{"formula": "low-density amorphous structure of InGaZnO₄ at 5.24 grams per cubic centimetre", "case": "O atom (of a hydroxyl; neighbours Ga at 2.02 Å (which has 5 O), In at 2.18 Å (5 O); H at 1.002 Å; 1.0 Å from the defect) at interstitial H (charge -1; as a hydroxyl; nearest metals Ga at 2.5 Å, In at 2.6 Å, In at 2.9 Å, Ga at 2.9 Å and In at 3.0 Å)", "xc": "DFT (r2SCAN)", "remark": "not checked against measurements; a learned potential made the glass; metals trap two of the electrons, and in HSE06 such forms are almost never as stable as charge +1; includes a lasting rearrangement of the glass; without the cell's charged background, about 0.2 eV higher per unit of positive charge; with the core hole its sign may differ", "ΔE_B(O 1s, initial state) with respect to the pristine-film O average [eV]": 0.43, "change in the atom's initial-state O 1s binding energy on introducing the defect [eV]": -0.03}
{"formula": "a-Ga-Zn-O (cation ratio Ga:Zn = 2:1)", "case": "O atom (bonded to 2 Ga and 1 Zn; 3.00 Å from the defect) at interstitial H (charge -1; as a hydroxyl; nearest metals Ga at 2.5 Å, Ga at 2.5 Å, Zn at 2.6 Å, Zn at 2.7 Å and Ga at 3.1 Å)", "xc": "DFT (r2SCAN)", "remark": "not checked against measurements; a learned potential made the glass; metals trap two of the electrons, and in HSE06 such forms are almost never as stable as charge +1; includes a lasting rearrangement of the glass; without the cell's charged background, about 0.2 eV higher per unit of positive charge; with the core hole its sign may differ", "ΔE_B(O 1s, initial state) with respect to the pristine-film O average [eV]": -0.10, "change in the atom's initial-state O 1s binding energy on introducing the defect [eV]": -0.31}
{"formula": "a-In-Zn-O (cation ratio In:Zn = 1:5)", "case": "O atom (bonded to 1 In and 3 Zn; 3.15 Å from the defect) at an O vacancy holding one H (charge +1; as H on metal; the missing O was bonded to 4 Zn; nearest metals Zn at 1.8 Å, Zn at 1.8 Å, Zn at 2.4 Å, Zn at 2.9 Å and Zn at 3.1 Å)", "xc": "DFT (r2SCAN)", "remark": "not checked against measurements; a learned potential made the glass; without the cell's charged background, about 0.2 eV higher per unit of positive charge; with the core hole its sign may differ", "ΔE_B(O 1s, initial state) with respect to the pristine-film O average [eV]": -0.37, "change in the atom's initial-state O 1s binding energy on introducing the defect [eV]": -0.26}
{"formula": "amorphous indium gallium zinc oxide with an atomic ratio of In:Ga:Zn = 1:3:6", "case": "O atom (bonded to 1 In, 1 Ga and 1 Zn; 3.36 Å from the defect) at an O vacancy (charge +2; the missing O was bonded to 2 In, 1 Ga and 1 Zn; nearest metals In at 2.0 Å, Zn at 2.2 Å, Ga at 2.3 Å, In at 2.7 Å and Zn at 3.3 Å)", "xc": "DFT (r2SCAN)", "remark": "not checked against measurements; a learned potential made the glass; includes a lasting rearrangement of the glass; without the cell's charged background, about 0.2 eV higher per unit of positive charge; with the core hole its sign may differ", "ΔE_B(O 1s, initial state) with respect to the pristine-film O average [eV]": -0.70, "change in the atom's initial-state O 1s binding energy on introducing the defect [eV]": -0.01}
{"formula": "amorphous In-Ga oxide (In:Ga = 1:1)", "case": "O atom (bonded to 2 In and 1 Ga; 3.07 Å from the defect) at interstitial H (charge -1; as H on metal; nearest metals In at 1.8 Å, Ga at 2.7 Å, In at 2.8 Å, Ga at 2.9 Å and Ga at 3.1 Å)", "xc": "DFT (r2SCAN)", "remark": "not checked against measurements; a learned potential made the glass; usually not the lowest form at this charge; without the cell's charged background, about 0.2 eV higher per unit of positive charge; with the core hole its sign may differ", "ΔE_B(O 1s, initial state) with respect to the pristine-film O average [eV]": -0.84, "change in the atom's initial-state O 1s binding energy on introducing the defect [eV]": -0.11}
{"formula": "amorphous indium gallium zinc oxide with an atomic ratio of In:Ga:Zn = 4:2:3", "case": "O atom (bonded to 2 In and 1 Zn; 2.64 Å from the defect) at interstitial H (charge -1; as H on metal; nearest metals Zn at 1.8 Å, In at 1.9 Å, Zn at 3.0 Å, Zn at 3.1 Å and In at 3.2 Å)", "xc": "DFT (r2SCAN)", "remark": "not checked against measurements; a learned potential made the glass; usually not the lowest form at this charge; without the cell's charged background, about 0.2 eV higher per unit of positive charge; with the core hole its sign may differ", "ΔE_B(O 1s, initial state) with respect to the pristine-film O average [eV]": -0.59, "change in the atom's initial-state O 1s binding energy on introducing the defect [eV]": -0.26}
{"formula": "amorphous indium gallium zinc oxide with an atomic ratio of In:Ga:Zn = 3:1:1", "case": "O atom (bonded to 3 In and 1 Zn; 3.03 Å from the defect) at an O vacancy holding one H (charge -1; as H on metal; the missing O was bonded to 3 In; nearest metals In at 1.8 Å, In at 2.0 Å, In at 2.5 Å, Zn at 2.6 Å and In at 3.6 Å)", "xc": "DFT (r2SCAN)", "remark": "not checked against measurements; a learned potential made the glass; metals trap two of the electrons, and in HSE06 such forms are almost never as stable as charge +1; without the cell's charged background, about 0.2 eV higher per unit of positive charge; with the core hole its sign may differ", "ΔE_B(O 1s, initial state) with respect to the pristine-film O average [eV]": -0.73, "change in the atom's initial-state O 1s binding energy on introducing the defect [eV]": 0.00}
{"formula": "amorphous In-Ga-Zn oxide (In:Ga:Zn = 2:2:1)", "case": "O atom (bonded to 2 In and 1 Ga; 3.15 Å from the defect) at interstitial H (charge -1; as H on metal; nearest metals In at 1.9 Å, In at 1.9 Å, Zn at 3.0 Å, Ga at 3.3 Å and In at 3.4 Å)", "xc": "DFT (r2SCAN)", "remark": "not checked against measurements; a learned potential made the glass; usually not the lowest form at this charge; without the cell's charged background, about 0.2 eV higher per unit of positive charge; with the core hole its sign may differ", "ΔE_B(O 1s, initial state) with respect to the pristine-film O average [eV]": -0.31, "change in the atom's initial-state O 1s binding energy on introducing the defect [eV]": -0.12}